InHg2AgSe3S (space group Cm) by TPSS (remark: doubtful: it includes the strain energy of another functional's geometry) → mixing energy relative to AgHg2InS4 and AgHg2InSe4 in the Cm structure 7.627 meV/atom